* MoCpN adsorbed on Mo(111): r2SCAN+rVV10//rev-vdW-DF2 (remark: the same calculation in rev-vdW-DF2 missed its lab check) formation energy ΔE<sub>f</sub> with respect to solid molybdenum and gaseous CH<sub>4</sub>, NH<sub>3</sub> and H<sub>2</sub> 3.53 eV
* Al(EtCp)(CH3) adsorbed on Al-terminated RuAl(100): rev-vdW-DF2 (remark: this method missed its lab check) E<sub>form</sub> (ref. Al(s), CH<sub>4</sub>(g), H<sub>2</sub>(g)) 6.47 eV
* CCCC adsorbed on Al-terminated Al3Ta(110): r2SCAN+rVV10//rev-vdW-DF2 (remark: the same calculation in rev-vdW-DF2 missed its lab check) formation energy ΔE<sub>f</sub> with respect to gaseous CH<sub>4</sub> and H<sub>2</sub> 8.55 eV
* CH<sub>3</sub>NHCCH<sub>2</sub> adsorbed on the Co/Si termination of CoSi(100): RPBE//rev-vdW-DF2 (remark: the same calculation in rev-vdW-DF2 missed its lab check) energy of formation from CH<sub>4</sub>(g), NH<sub>3</sub>(g) and H<sub>2</sub>(g) 3.83 eV
* Ta(HN(CH3)2)(N(CH3)2)3N adsorbed on N-terminated ε-TaN(10-11): RPBE//rev-vdW-DF2 (remark: the same calculation in rev-vdW-DF2 missed its lab check) formation energy ΔE<sub>f</sub> with respect to solid tantalum and gaseous CH<sub>4</sub>, NH<sub>3</sub> and H<sub>2</sub> 7.28 eV
* Cl_O in amorphous In-Ga-Zn-O (In:Ga:Zn = 2:2:1), for E<sub>F</sub> at the conduction band minimum and ½Cl<sub>2</sub> and ½O<sub>2</sub> reservoirs, at the oxygen site formerly bound to gallium at 1.82 and 1.86 Å and zinc at 1.95 Å: HISS (remark: a learned potential made the glass; not checked against measurements; one site in one model) energy required to form the defect in charge state +1 2.45 eV
* Ti(CH3NCH2) adsorbed on N/Ti-terminated TiN(100): r2SCAN+rVV10//rev-vdW-DF2 (remark: the same calculation in rev-vdW-DF2 missed its lab check) formation energy ΔE<sub>f</sub> with respect to solid titanium and gaseous CH<sub>4</sub>, NH<sub>3</sub> and H<sub>2</sub> 2.77 eV
* AlH<sub>2</sub>(N(CH<sub>3</sub>)<sub>3</sub>) on the (111) surface of rhodium: RPBE//rev-vdW-DF2 (remark: the same calculation in rev-vdW-DF2 missed its lab check) formation energy ΔE<sub>f</sub> with respect to solid aluminum and gaseous CH<sub>4</sub>, NH<sub>3</sub> and H<sub>2</sub> 0.82 eV
* SiCl2F adsorbed on Si-terminated tetragonal MoSi2(112): rev-vdW-DF2 (remark: this method missed its lab check) ΔE<sub>form</sub> (ref. HF(g), SiH<sub>4</sub>(g), HCl(g), H<sub>2</sub>(g)) -3.86 eV
* atomic H on Zn-precovered Ir(111) (15.5 Zn/nm²), 1.03 nm² surface supercell: r2SCAN+rVV10//rev-vdW-DF2 (remark: the same calculation in rev-vdW-DF2 missed its lab check on clean surfaces) E<sub>form</sub> (ref. H<sub>2</sub>(g)) 0.28 eV, change in E<sub>ads</sub> with respect to the pristine surface (positive = less strongly bound) 0.90 eV
* CCHCCHCHCC adsorbed on Ru(0001) precovered with 7.9 O per nm², 1.02 nm² cell: rev-vdW-DF2 (remark: this method missed its lab check on clean surfaces) formation energy ΔE<sub>f</sub> with respect to gaseous CH<sub>4</sub> and H<sub>2</sub> 9.48 eV, change in E<sub>ads</sub> with respect to the pristine surface (positive = less strongly bound) 2.42 eV
* substitutional fluorine impurity (F_O) in an amorphous oxide of In and Ga in the atomic ratio 3:1, O site, host d(O–In) = 2.15, 2.16, 2.17, 2.21 Å, E<sub>F</sub> = E<sub>CBM</sub>, μ = ½E(F<sub>2</sub>) and ½E(O<sub>2</sub>): DD-PBE0 (remark: a learned potential made the glass; not checked against measurements; one site in one model) energy required to form the defect in charge state +1 -0.31 eV, energy required to form the defect in charge state -1 0.59 eV
* RuF2 adsorbate on Ru/Si-terminated RuSi(110) in the CsCl structure: rev-vdW-DF2 (remark: this method missed its lab check) E<sub>form</sub> (ref. Ru(s), HF(g), H<sub>2</sub>(g)) 0.86 eV
* substitutional nitrogen impurity (N_O) in an amorphous oxide of Ga and Zn in the atomic ratio 2:1, for E<sub>F</sub> at the conduction band minimum and ½N<sub>2</sub> and ½O<sub>2</sub> reservoirs, at the oxygen site formerly bound to gallium at 1.82 and 1.84 Å and zinc at 1.95 Å: HISS (remark: a learned potential made the glass; not checked against measurements, and a related check on crystals missed; one site in one model) energy required to form the defect in charge state +1 6.87 eV, energy required to form the defect in charge state -1 3.34 eV
* N_O in amorphous In-Ga-Zn-O (In:Ga:Zn = 1:4:1), for E<sub>F</sub> at the conduction band minimum and ½N<sub>2</sub> and ½O<sub>2</sub> reservoirs, at the oxygen site formerly bound to gallium at 1.87 and 2.10 Å and indium at 2.18 Å: DD-PBE0 (remark: a learned potential made the glass; not checked against measurements, and a related check on crystals missed; a single hole may be bound too weakly; one site in one model) energy required to form the defect in charge state 0 4.26 eV
* Ti(C<sub>2</sub>H<sub>5</sub>)Br<sub>3</sub>/γ-TiAl(110) (Al-terminated): RPBE//rev-vdW-DF2 (remark: the same calculation in rev-vdW-DF2 missed its lab check) formation energy ΔE<sub>f</sub> with respect to solid titanium and gaseous HBr, CH<sub>4</sub> and H<sub>2</sub> -2.92 eV
* Ir(CH<sub>3</sub>)(CO)<sub>3</sub> adsorbed on the Al/Ir termination of IrAl(110): r2SCAN+rVV10//rev-vdW-DF2 (remark: the same calculation in rev-vdW-DF2 missed its lab check; some starts fell apart, so it may be short-lived) formation energy ΔE<sub>f</sub> with respect to solid iridium and gaseous CH<sub>4</sub>, H<sub>2</sub>O and H<sub>2</sub> 4.77 eV
* Cl interstitial in amorphous In-Zn-O (In:Zn = 2:1), site where it sits as a chloride ion in charge state -1, Cl bonded to Zn at 2.21 Å and In at 2.80 Å, E<sub>F</sub> at the CBM, relative to ½Cl<sub>2</sub>: HSE06 hybrid DFT (remark: a learned potential made the glass; not checked against measurements; one site in one model; includes a lasting rearrangement of the glass) energy required to form the defect in charge state -1 -0.34 eV
* N_O in a-Ga<sub>2</sub>O<sub>3</sub>, O site originally coordinated by three Ga at 1.90, 1.90 and 1.98 Å, Fermi level at the CBM, relative to ½N<sub>2</sub> and ½O<sub>2</sub>: HISS (remark: a learned potential made the glass; not checked against measurements, and a related check on crystals missed; a single hole may be bound too weakly; one site in one model) energy required to form the defect in charge state 0 4.66 eV
* N(ads) on Co(0001): rev-vdW-DF2 (remark: this method missed its lab check) formation energy ΔE<sub>f</sub> with respect to gaseous NH<sub>3</sub> and H<sub>2</sub> 0.26 eV
* CHCHC adsorbed on Si/Ti-terminated C54-TiSi2(131) (axes a < b < c): optB88-vdW//rev-vdW-DF2 (remark: the same calculation in rev-vdW-DF2 missed its lab check) formation energy ΔE<sub>f</sub> with respect to gaseous CH<sub>4</sub> and H<sub>2</sub> 3.00 eV
* Mo(NH<sub>2</sub>)(PF<sub>3</sub>)<sub>2</sub> adsorbate on the mixed molybdenum/nitrogen termination of beta-Mo<sub>2</sub>N(001): optB88-vdW//rev-vdW-DF2 (remark: the same calculation in rev-vdW-DF2 missed its lab check; some starts fell apart, so it may be short-lived) formation energy relative to Mo(s), HF(g), PH<sub>3</sub>(g), NH<sub>3</sub>(g) and H<sub>2</sub>(g) -6.16 eV
* interstitial molecular N<sub>2</sub> in amorphous gallium zinc oxide (Ga:Zn = 5:1), site beside a cavity, molecular N<sub>2</sub> when q = 0, no metal–N bond at either end, n-type limit with E<sub>F</sub> at the CBM, vs. N<sub>2</sub> gas: DD-PBE0 (remark: a learned potential made the glass; not checked against measurements; without dispersion; one site in one model) energy required to form the defect in charge state 0 1.21 eV
* AlCpI adsorbed on Al/Rh-terminated RhAl(110): RPBE//rev-vdW-DF2 (remark: the same calculation in rev-vdW-DF2 missed its lab check; some starts fell apart, so it may be short-lived) formation energy ΔE<sub>f</sub> with respect to solid aluminum and gaseous CH<sub>4</sub>, HI and H<sub>2</sub> 4.36 eV
* interstitial O in amorphous In-Zn oxide (In:Zn = 5:1), at a site where it rests at charge 0 as a peroxide ion, with O bonded to Zn at 1.95 Å, In at 2.36 Å, and O bonded to Zn at 2.12 Å, In at 2.15 Å, Fermi level at the conduction band minimum, against ½O2: DD-PBE0 (remark: a learned potential made the glass; not checked against measurements, and a related check on crystals missed; one site in one model) energy required to form the defect in charge state 0 0.45 eV, energy required to form the defect in charge state -2 -0.71 eV
* atomic H adsorbed on Ni/Si-terminated NiSi(010) (axes b < a < c): r2SCAN+rVV10//rev-vdW-DF2 (remark: the same calculation in rev-vdW-DF2 missed its lab check) E<sub>form</sub> (ref. H<sub>2</sub>(g)) -0.61 eV
* Ni(CH<sub>3</sub>N(CH<sub>3</sub>)CH<sub>2</sub>C(CH<sub>3</sub>)O) bound to the mixed Al–Ni termination of NiAl(110): optB88-vdW//rev-vdW-DF2 (remark: the same calculation in rev-vdW-DF2 missed its lab check) formation energy relative to Ni(s), CH<sub>4</sub>(g), H<sub>2</sub>O(g), NH<sub>3</sub>(g) and H<sub>2</sub>(g) 4.27 eV
* Ti(CH3NCH2)(N(CH3)2)3 adsorbed on Si-terminated TiSi(210) (axes b < c < a): optB88-vdW//rev-vdW-DF2 (remark: the same calculation in rev-vdW-DF2 missed its lab check) formation energy ΔE<sub>f</sub> with respect to solid titanium and gaseous CH<sub>4</sub>, NH<sub>3</sub> and H<sub>2</sub> 3.81 eV
* substitutional fluorine impurity (F_O) in an amorphous oxide of In and Ga in the atomic ratio 1:1, site-averaged, E<sub>F</sub> at the CBM, relative to ½F<sub>2</sub> and ½O<sub>2</sub>: HSE06 (relaxed in HSE06) (remark: a learned potential made the glass; not checked against measurements; some sites trap no further electrons; some of its traps are shallow in r2SCAN, and may ionise in a larger cell) energy required to form the defect in charge state -1 0.83 eV
* hydrogen interstitial in a-InGaZnO<sub>4</sub>, average for 11 sites where 1 In and 2 Zn surround the hydroxyl oxygen, Fermi energy at the conduction band edge, chemical potential set by ½H<sub>2</sub>: HSE06 hybrid DFT (remark: a learned potential made the glass; not checked against measurements) energy required to form the defect in charge state +1 -0.62 eV
* SiIOC(CH<sub>3</sub>)(CHC(CH<sub>3</sub>)(O)) on the Co/Si-terminated CoSi<sub>2</sub>(110) surface: r2SCAN+rVV10//rev-vdW-DF2 (remark: the same calculation in rev-vdW-DF2 missed its lab check) formation energy, gas references CH<sub>4</sub>, H<sub>2</sub>O, SiH<sub>4</sub>, HI and H<sub>2</sub> 2.23 eV
* SiClF<sub>2</sub> on Si-terminated tetragonal WSi<sub>2</sub>(112): RPBE//rev-vdW-DF2 (remark: the same calculation in rev-vdW-DF2 missed its lab check) ΔE<sub>form</sub> (ref. HF(g), SiH<sub>4</sub>(g), HCl(g), H<sub>2</sub>(g)) -3.51 eV